Computed values

Calculations on Cs2SbO2(AsO4) [P21/m] (temperature: 300) with r²SCAN yield a r2SCAN BTE 4ph share of heat-carrying phonon scattering at T = 300 K of 24 % and a cutoff MFP giving half of the total lattice thermal conductivity at 300 K by the BTE with the r2SCAN meta-GGA of 5.4 nm.
Calculations on half-Heusler PtSnZr (temperature: 300) with r²SCAN yield a r2SCAN BTE 4ph share of heat-carrying phonon scattering at T = 300 K of 5 %, a cutoff MFP giving half of the total lattice thermal conductivity at 300 K by the BTE with the r2SCAN meta-GGA of 62.0 nm and a lattice thermal conductivity enhancement on isotopic purification at 300 K (r2SCAN) of 5.4 %.
Calculations on monoclinic RbSc$_{5}$Te$_{8}$ [C2/m] with r2SCAN+rVV10 yield a r2SCAN BTE 4ph share of heat-carrying phonon scattering at T = 300 K of 22 % and a largest principal value of the r2SCAN BTE lattice thermal conductivity tensor at 300 K of 1.65 W/m·K.
With r²SCAN, we obtain for PdF2-type zinc fluoride (temperature: 300) a r2SCAN BTE 4ph share of heat-carrying phonon scattering at T = 300 K of 7 % and a cutoff MFP giving half of the total lattice thermal conductivity at 300 K by the BTE with the r2SCAN meta-GGA of 9.6 nm.
With r²SCAN, we obtain for half-Heusler TiIrSb [F-43m] (temperature: 300) a r2SCAN BTE 4ph share of heat-carrying phonon scattering at T = 300 K of 4 % and a cutoff MFP giving half of the total lattice thermal conductivity at 300 K by the BTE with the r2SCAN meta-GGA of 88.3 nm.
Calculations on RaNbVN4 [I4mm] (temperature: 300) with r²SCAN yield a r2SCAN BTE 4ph share of heat-carrying phonon scattering at T = 300 K of 15 % and a cutoff MFP giving half of the total lattice thermal conductivity at 300 K by the BTE with the r2SCAN meta-GGA of 2.9 nm.
With r²SCAN, we obtain for orthorhombic AgP$_{14}$Sb [Pnma] (temperature: 300) a r2SCAN BTE 4ph share of heat-carrying phonon scattering at T = 300 K of 10 % and a cutoff MFP giving half of the total lattice thermal conductivity at 300 K by the BTE with the r2SCAN meta-GGA of 21.7 nm.
Calculations on tetragonal B$_{4}$Ga$_{2}$O$_{24}$P$_{6}$ [P$\bar{4}$] (temperature: 300) with r²SCAN yield a r2SCAN BTE 4ph share of heat-carrying phonon scattering at T = 300 K of 26 % and a cutoff MFP giving half of the total lattice thermal conductivity at 300 K by the BTE with the r2SCAN meta-GGA of 20.2 nm.
With r2SCAN+rVV10, we obtain for K4HgAs2 [R-3m] (temperature: 300) a r2SCAN BTE 4ph share of heat-carrying phonon scattering at T = 300 K of 10 % and a cutoff MFP giving half of the total lattice thermal conductivity at 300 K by the BTE with the r2SCAN meta-GGA of 21.3 nm.
Calculations on NaLuO2 [R-3m] (temperature: 300) with r²SCAN yield a r2SCAN BTE 4ph share of heat-carrying phonon scattering at T = 300 K of 9 % and a cutoff MFP giving half of the total lattice thermal conductivity at 300 K by the BTE with the r2SCAN meta-GGA of 37.2 nm.
With r²SCAN, we obtain for tetragonal lutetium pyrogermanate (temperature: 300) a r2SCAN BTE 4ph share of heat-carrying phonon scattering at T = 300 K of 7 % and a cutoff MFP giving half of the total lattice thermal conductivity at 300 K by the BTE with the r2SCAN meta-GGA of 54.6 nm.
With r2SCAN+rVV10, we obtain for orthorhombic ytterbium(II) bromide [Pnnm] a r2SCAN BTE 4ph share of heat-carrying phonon scattering at T = 300 K of 18 % and a largest principal value of the r2SCAN BTE lattice thermal conductivity tensor at 300 K of 1.21 W/m·K.
Calculations on half-Heusler RuTeZr (temperature: 300) with r²SCAN yield a r2SCAN BTE 4ph share of heat-carrying phonon scattering at T = 300 K of 5 % and a cutoff MFP giving half of the total lattice thermal conductivity at 300 K by the BTE with the r2SCAN meta-GGA of 53.4 nm.
With r²SCAN, we obtain for trigonal AlCoCu$_{2}$O$_{4}$ [P$\bar{3}$m1] (temperature: 300, grain: 20) a r2SCAN BTE 4ph share of heat-carrying phonon scattering at T = 300 K of 8 % and a cutoff MFP giving half of the total lattice thermal conductivity at 300 K by the BTE with the r2SCAN meta-GGA of 99.5 nm.
With r²SCAN, we obtain for tetragonal BaF$_{4}$Pd [I4/mcm] (temperature: 300) a r2SCAN BTE 4ph share of heat-carrying phonon scattering at T = 300 K of 19 % and a cutoff MFP giving half of the total lattice thermal conductivity at 300 K by the BTE with the r2SCAN meta-GGA of 29.4 nm.
With r²SCAN, we obtain for Ca$_{3}$Ga$_{2}$O$_{12}$Si$_{3}$ garnet a r2SCAN BTE 4ph share of heat-carrying phonon scattering at T = 300 K of 3 %.
With r2SCAN+rVV10, we obtain for orthorhombic strontium iodide [Pnnm] (temperature: 300) a r2SCAN BTE 4ph share of heat-carrying phonon scattering at T = 300 K of 29 % and a cutoff MFP giving half of the total lattice thermal conductivity at 300 K by the BTE with the r2SCAN meta-GGA of 3.5 nm.
Calculations on Na2SrZnSb2 [Pmc21] (temperature: 300) with r²SCAN yield a r2SCAN BTE 4ph share of heat-carrying phonon scattering at T = 300 K of 18 % and a cutoff MFP giving half of the total lattice thermal conductivity at 300 K by the BTE with the r2SCAN meta-GGA of 6.1 nm.
Calculations on RbLa2PaO6 [P-3m1] (temperature: 300) with r²SCAN yield a r2SCAN BTE 4ph share of heat-carrying phonon scattering at T = 300 K of 10 % and a cutoff MFP giving half of the total lattice thermal conductivity at 300 K by the BTE with the r2SCAN meta-GGA of 13.6 nm.
Calculations on tetragonal P$_{2}$S$_{6}$Th [P4$_{2}$/m] with r2SCAN+rVV10 yield a r2SCAN BTE 4ph share of heat-carrying phonon scattering at T = 300 K of 20 % and a largest principal value of the r2SCAN BTE lattice thermal conductivity tensor at 300 K of 2.15 W/m·K.
Calculations on α-sodium monouranate (temperature: 300) with r²SCAN yield a r2SCAN BTE 4ph share of heat-carrying phonon scattering at T = 300 K of 16 % and a cutoff MFP giving half of the total lattice thermal conductivity at 300 K by the BTE with the r2SCAN meta-GGA of 14.1 nm.
Calculations on monoclinic Br$_{4}$La$_{2}$OsY$_{2}$ [C2/c] (temperature: 300) with r²SCAN yield a r2SCAN BTE 4ph share of heat-carrying phonon scattering at T = 300 K of 8 % and a cutoff MFP giving half of the total lattice thermal conductivity at 300 K by the BTE with the r2SCAN meta-GGA of 13.4 nm.
Calculations on monoclinic sodium orthotantalate [P2/c] (temperature: 300) with r²SCAN yield a r2SCAN BTE 4ph share of heat-carrying phonon scattering at T = 300 K of 12 % and a cutoff MFP giving half of the total lattice thermal conductivity at 300 K by the BTE with the r2SCAN meta-GGA of 20.9 nm.